Computed values

compound & symmetry & case & theory & result \\
\hline
guanajuatite (Bi$_{2}$Se$_{3}$) & - & temperature: 300, bands: hse06, carriers: electrons, doping: 19 & perturbation theory (r2SCAN) & ε$_{∞}$ (AMSET input) 14.7 \\
CdZnTe$_{2}$ & P$\bar{4}$m2, No. 115 & temperature: 300, bands: hse06, carriers: electrons, doping: 19 & perturbation theory (r2SCAN) & ε$_{∞}$ (AMSET input) 7.7 \\
Li2HfN2 & P-3m1 & temperature: 300, carriers: holes, doping: 19 & r²SCAN & ε$_{∞}$ (AMSET input) 6.4; total (electronic + ionic) dielectric constant passed to AMSET 32.4; effective polar optical phonon energy 72 meV; longitudinal modulus used as AMSET input 317 GPa \\
ZnBe$_{2}$S$_{3}$ & Pmn2$_{1}$, No. 31 & temperature: 300, bands: hse06, carriers: holes, doping: 19 & perturbation theory (r2SCAN) & ε$_{∞}$ (AMSET input) 5.1 \\
ZnBe$_{4}$S$_{5}$ & P2$_{1}$, No. 4 & - & perturbation theory (r2SCAN) & ε$_{∞}$ (AMSET input) 5.1 \\
HgZn$_{3}$Te$_{4}$ & I$\bar{4}$2m, No. 121 & temperature: 300, bands: hse06, carriers: electrons, doping: 19 & perturbation theory (r2SCAN) & ε$_{∞}$ (AMSET input) 8.9 \\
KGaSbH & Pmn2$_{1}$, No. 31 & temperature: 300, bands: hse06, carriers: electrons, doping: 19 & perturbation theory (r2SCAN) & ε$_{∞}$ (AMSET input) 6.9 \\
CuSiPS & Pca2$_{1}$, No. 29 & temperature: 300, bands: hse06, carriers: holes, doping: 19 & perturbation theory (r2SCAN) & ε$_{∞}$ (AMSET input) 9.8 \\
Mg$_{2}$Zn$_{3}$SeS$_{4}$ & I$\bar{4}$m2, No. 119 & - & perturbation theory (r2SCAN) & ε$_{∞}$ (AMSET input) 4.8 \\
Li$_{2}$MgH$_{4}$ & Fd$\bar{3}$m, No. 227 & temperature: 600, bands: hse06, carriers: holes, doping: 21 & perturbation theory (r2SCAN) & ε$_{∞}$ (AMSET input) 3.6 \\
Li$_{2}$Hg$_{2}$Te$_{3}$ & Imm2, No. 44 & temperature: 300, carriers: electrons, doping: 19 & r²SCAN & ε$_{∞}$ (AMSET input) 8.8 \\
ZrSe$_{2}$ & P$\bar{3}$m1, No. 164 & - & perturbation theory (r2SCAN) & ε$_{∞}$ (AMSET input) 10.6 \\
CaAl2Se4 & R-3m & temperature: 300, bands: hse06, carriers: holes, doping: 19 & perturbation theory (r2SCAN) & ε$_{∞}$ (AMSET input) 5.1 \\
Pb$_{2}$InTaO$_{6}$ & R3, No. 146 & temperature: 300, bands: hse06, carriers: holes, doping: 19 & perturbation theory (r2SCAN) & ε$_{∞}$ (AMSET input) 5.6 \\
NaLiS & P4/nmm, No. 129 & temperature: 300, carriers: holes, doping: 19 & r²SCAN & ε$_{∞}$ (AMSET input) 3.6; total (electronic + ionic) dielectric constant passed to AMSET 8.9; effective polar optical phonon energy 37 meV; longitudinal modulus used as AMSET input 73 GPa \\
Th3P4-type Th$_{3}$As$_{4}$ & - & temperature: 600, bands: hse06, carriers: holes, doping: 19 & perturbation theory (r2SCAN) & ε$_{∞}$ (AMSET input) 19.9 \\
CsICl$_{2}$ & R$\bar{3}$m, No. 166 & temperature: 300, bands: hse06, carriers: holes, doping: 19 & perturbation theory (r2SCAN) & ε$_{∞}$ (AMSET input) 3.4 \\
BeICl & Cmmm, No. 65 & temperature: 300, bands: hse06, carriers: holes, doping: 19 & perturbation theory (r2SCAN) & ε$_{∞}$ (AMSET input) 3.3 \\
KNbS$_{2}$ & P6$_{3}$/mmc, No. 194 & temperature: 300, bands: hse06, carriers: holes, doping: 19 & perturbation theory (r2SCAN) & ε$_{∞}$ (AMSET input) 10.2 \\
MoSe$_{2}$ & P6$_{3}$/mmc, No. 194 & - & perturbation theory (r2SCAN) & ε$_{∞}$ (AMSET input) 12.9 \\
LiRhS$_{2}$ & R$\bar{3}$m, No. 166 & temperature: 300, bands: hse06, carriers: holes, doping: 19 & perturbation theory (r2SCAN) & ε$_{∞}$ (AMSET input) 10.9 \\